Within HSE, the complex formed by a substitutional Ge impurity and a substitutional N impurity in c-silicon (minimum-energy configuration at every charge state) is found to have a relaxation volume for q = -1, E_F at the VBM of -20.1 Å3, a charge-state -1 relaxation volume, Fermi level pinned to the conduction band edge of -17.2 Å3, a dΔE_f/dε for (001) in-plane biaxial strain (positive in tension), q = -1, ε_F = 0 at the VBM of 154 meV/%, a strain derivative of the defect formation energy for uniaxial stress along [110] (tensile strain positive), charge state -1, E_F at the VBM, minimum over defect orientations of -3 meV/% and an upper limit over orientations of the formation energy vs. tensile strain slope, uniaxial stress along [110], charge -1, Fermi energy at the valence band edge of 147 meV/%.
Within HSE, the complex formed by a N-on-P substitution and a P vacancy defect in zinc blende gallium phosphide [#216] (minimum-energy configuration at every charge state) (remark: not checked against measurements) is found to have a relaxation volume for q = +3, E_F at the VBM of -0.5 Å3, a charge-state +3 relaxation volume, Fermi level pinned to the conduction band edge of -10.0 Å3, a (dE_f/dε_∥)_min over orientations, (001) biaxial strain, tension positive, q = +3, E_F = E_VBM of -41 meV/%, a maximum dE_f/dε over defect orientations for biaxial tensile strain in the (001) plane, q = +3, E_F at the VBM of 26 meV/%, a strain derivative of the defect formation energy for uniaxial stress along [110] (tensile strain positive), charge state +3, E_F at the VBM, minimum over defect orientations of -44 meV/% and an upper limit over orientations of the formation energy vs. tensile strain slope, uniaxial stress along [110], charge +3, Fermi energy at the valence band edge of 16 meV/%.
A Ge vacancy defect in hexagonal germanium dioxide (minimum-energy configuration at every charge state) was studied in DD-r2SCAN (remark: depends on the cell's size; not checked against measurements), where its relaxation volume in charge state 0 equals -5.3 Å3, its dE_f/dε for biaxial strain in the (001) plane, tension positive, q = 0 equals -100 meV/%, its strain derivative of the defect formation energy for uniaxial stress along [100] (tensile strain positive), charge state 0, minimum over defect orientations equals -79 meV/% and its dE_f/dε for uniaxial stress ∥ [100] (ε > 0 in tension, q = 0, max. over orientations) equals 18 meV/%.
A substitutional Sc impurity in hcp ruthenium [#194] was studied in RPBE (remark: the same calculation in PBEsol missed its lab check), where its V_rel equals 5.3 Å3, its biaxial strain coefficient of the formation energy, (001) plane, tensile strain positive equals -100 meV/% and its ∂E_form/∂ε for [100] uniaxial loading with free lateral relaxation, tensile strain positive equals -37 meV/%.
Within HSE, a Si-on-Sn substitution in rutile tin dioxide (minimum-energy configuration at every charge state) (remark: not checked against measurements) is found to have a relaxation volume for q = +1, E_F at the VBM of -11.6 Å3 and a charge-state +1 relaxation volume, Fermi level pinned to the conduction band edge of -2.8 Å3.
Interstitial W in diamond (carbon) (ground-state configuration along the migration path) was studied in HSE (remark: a rival form or path lies close; the same calculation in r2SCAN missed its lab check), where its relaxation volume in charge state 0 equals 23.5 Å3.
An As vacancy defect in zinc blende gallium arsenide (minimum-energy configuration at every charge state) was studied in r²SCAN, where its relaxation volume for q = -1, E_F at the VBM equals -25.3 Å3, its charge-state -1 relaxation volume, Fermi level pinned to the conduction band edge equals -43.1 Å3, its (dE_f/dε_∥)_min over orientations, (001) biaxial strain, tension positive, q = -1, E_F = E_VBM equals 44 meV/%, its maximum dE_f/dε over defect orientations for biaxial tensile strain in the (001) plane, q = -1, E_F at the VBM equals 306 meV/%, its strain derivative of the defect formation energy for uniaxial stress along [110] (tensile strain positive), charge state -1, E_F at the VBM, minimum over defect orientations equals 22 meV/% and its upper limit over orientations of the formation energy vs. tensile strain slope, uniaxial stress along [110], charge -1, Fermi energy at the valence band edge equals 150 meV/%.
A Ru-on-Si substitution in 4H-silicon carbide (minimum-energy configuration at every charge state) was studied in HSE (remark: not checked against measurements), where its relaxation volume in charge state 0 equals 5.0 Å3, its dE_f/dε for biaxial strain in the (001) plane, tension positive, q = 0 equals -129 meV/% and its ∂E_form/∂ε for [100] uniaxial loading with free lateral relaxation, tensile strain positive, charge 0 equals -51 meV/%.
Within DD-r2SCAN, a substitutional Co impurity in diamond-cubic germanium [#227] (minimum-energy configuration at every charge state) is found to have a relaxation volume for q = -2, E_F at the VBM of -1.3 Å3, a charge-state -2 relaxation volume, Fermi level pinned to the conduction band edge of -16.8 Å3, a dΔE_f/dε for (001) in-plane biaxial strain (positive in tension), q = -2, ε_F = 0 at the VBM of 8 meV/% and a strain coefficient of the formation energy for uniaxial stress along [110], tension positive, charge state q = -2, E_F = VBM of 4 meV/%.
Interstitial Sn in monoclinic zirconia [#14] (ground-state configuration along the migration path) was studied in r²SCAN (remark: a rival form or path lies close; not checked against measurements), where its relaxation volume in charge state 0 equals 20.7 Å3.
Within r²SCAN, diffusion of interstitial O in orthorhombic RhSi (rhodium silicide) [#62] (rate-limiting transition state for 3D diffusion, O with 2 Si and 2 Rh neighbors) (remark: rough, from a coarse k-mesh) is found to have a V_rel of 9.8 Å3.
As on Si's site in β-Si3N4 [P63/m] (in its lowest form at each charge) was studied in HSE (remark: not checked against measurements), where its relaxation volume for q = +1, E_F at the VBM equals 2.4 Å3, its charge-state +1 relaxation volume, Fermi level pinned to the conduction band edge equals 4.6 Å3, its dΔE_f/dε for (001) in-plane biaxial strain (positive in tension), q = +1, ε_F = 0 at the VBM equals -73 meV/%, its strain derivative of the defect formation energy for uniaxial stress along [100] (tensile strain positive), charge state +1, E_F at the VBM, minimum over defect orientations equals -25 meV/% and its upper limit over orientations of the formation energy vs. tensile strain slope, uniaxial stress along [100], charge +1, Fermi energy at the valence band edge equals -15 meV/%.
Diffusion of interstitial F in cubic Ta (tantalum) [#229] (rate-limiting transition state for 3D diffusion, F adjacent to 4 Ta) was studied in r²SCAN (remark: rough, from a coarse k-mesh), where its V_rel equals 11.3 Å3.
Within DD-r2SCAN, interstitial F in bixbyite indium oxide (minimum-energy configuration at every charge state) (remark: not checked against measurements) is found to have a relaxation volume for q = -1, E_F at the VBM of 6.4 Å3, a charge-state -1 relaxation volume, Fermi level pinned to the conduction band edge of 0.7 Å3, a dΔE_f/dε for (001) in-plane biaxial strain (positive in tension), q = -1, ε_F = 0 at the VBM of -74 meV/%, a strain derivative of the defect formation energy for uniaxial stress along [110] (tensile strain positive), charge state -1, E_F at the VBM, minimum over defect orientations of -44 meV/% and an upper limit over orientations of the formation energy vs. tensile strain slope, uniaxial stress along [110], charge -1, Fermi energy at the valence band edge of -7 meV/%.
Within r²SCAN, the complex formed by a Si-on-Al substitution and a N interstitial in wurtzite aluminum nitride (minimum-energy configuration at every charge state) (remark: the pair may not be bound; not checked against measurements) is found to have a relaxation volume for q = +2, E_F at the VBM of 9.5 Å3, a charge-state +2 relaxation volume, Fermi level pinned to the conduction band edge of 23.0 Å3, a dΔE_f/dε for (001) in-plane biaxial strain (positive in tension), q = +2, ε_F = 0 at the VBM of -35 meV/%, a strain derivative of the defect formation energy for uniaxial stress along [100] (tensile strain positive), charge state +2, E_F at the VBM, minimum over defect orientations of -46 meV/% and an upper limit over orientations of the formation energy vs. tensile strain slope, uniaxial stress along [100], charge +2, Fermi energy at the valence band edge of 54 meV/%.
Within HSE, the complex formed by a B-on-Mg substitution and an O vacancy defect in B1 magnesium oxide (minimum-energy configuration at every charge state) (remark: an unsure charge correction; not checked against measurements) is found to have a relaxation volume for q = +3, E_F at the VBM of 10.3 Å3 and a charge-state +3 relaxation volume, Fermi level pinned to the conduction band edge of 41.3 Å3.
The complex formed by a N-on-O substitution and an O vacancy defect in wurtzite zinc oxide [#186] (minimum-energy configuration at every charge state) was studied in HSE (remark: not checked against measurements), where its relaxation volume for q = +1, E_F at the VBM equals 12.6 Å3, its charge-state +1 relaxation volume, Fermi level pinned to the conduction band edge equals 15.2 Å3, its dΔE_f/dε for (001) in-plane biaxial strain (positive in tension), q = +1, ε_F = 0 at the VBM equals -156 meV/%, its strain derivative of the defect formation energy for uniaxial stress along [100] (tensile strain positive), charge state +1, E_F at the VBM, minimum over defect orientations equals -47 meV/% and its upper limit over orientations of the formation energy vs. tensile strain slope, uniaxial stress along [100], charge +1, Fermi energy at the valence band edge equals -38 meV/%.
The complex formed by an O vacancy defect and interstitial H in hexagonal lanthanum oxide (minimum-energy configuration at every charge state) was studied in DD-r2SCAN (remark: not checked against measurements), where its relaxation volume for q = -3, E_F at the VBM equals 11.6 Å3 and its charge-state -3 relaxation volume, Fermi level pinned to the conduction band edge equals 10.1 Å3.
Within GGA-PBEsol, interstitial F in sapphire (alumina) (ground-state configuration along the migration path) (remark: not checked against measurements) is found to have a relaxation volume for q = -1, E_F at the VBM of 8.6 Å3 and a charge-state -1 relaxation volume, Fermi level pinned to the conduction band edge of 0.4 Å3.
B trapped at a vacancy of Ni in Ni3Si [Pm-3m] (B next to 8 Ni and 4 Si) was studied in r²SCAN (remark: rough, from a coarse k-mesh), where its V_rel equals -3.3 Å3.
The complex formed by a C-on-O substitution and interstitial F in alpha-quartz silica [#154] (minimum-energy configuration at every charge state) was studied in HSE (remark: not checked against measurements), where its relaxation volume for q = -1, E_F at the VBM equals 19.7 Å3, its charge-state -1 relaxation volume, Fermi level pinned to the conduction band edge equals 2.8 Å3, its dΔE_f/dε for (001) in-plane biaxial strain (positive in tension), q = -1, ε_F = 0 at the VBM equals -90 meV/%, its strain derivative of the defect formation energy for uniaxial stress along [100] (tensile strain positive), charge state -1, E_F at the VBM, minimum over defect orientations equals -65 meV/% and its upper limit over orientations of the formation energy vs. tensile strain slope, uniaxial stress along [100], charge -1, Fermi energy at the valence band edge equals -21 meV/%.
The complex formed by a substitutional Ge impurity and a W vacancy in cubic W (tungsten) [#229] (ground-state configuration along the migration path) was studied in RPBE (remark: the same calculation in PBEsol missed its lab check), where its V_rel equals -6.4 Å3.
Within HSE, O on P's site next to a vacancy of In in zinc-blende InP [F-43m] (in its lowest form at each charge) is found to have a relaxation volume for q = -1, E_F at the VBM of -27.3 Å3, a charge-state -1 relaxation volume, Fermi level pinned to the conduction band edge of -41.5 Å3, a (dE_f/dε_∥)_min over orientations, (001) biaxial strain, tension positive, q = -1, E_F = E_VBM of 91 meV/%, a maximum dE_f/dε over defect orientations for biaxial tensile strain in the (001) plane, q = -1, E_F at the VBM of 119 meV/%, a strain derivative of the defect formation energy for uniaxial stress along [110] (tensile strain positive), charge state -1, E_F at the VBM, minimum over defect orientations of 22 meV/% and an upper limit over orientations of the formation energy vs. tensile strain slope, uniaxial stress along [110], charge -1, Fermi energy at the valence band edge of 96 meV/%.
A substitutional Os impurity in cubic Mo (molybdenum) [#229] was studied in r²SCAN, where its Ω_rel (supercell size: 216 sites) equals -1.5 Å3, its minimum interatomic distance between the defect atom and Mo equals 2.74 angstrom and its Bader charge of the Os defect atom equals -1.22 e.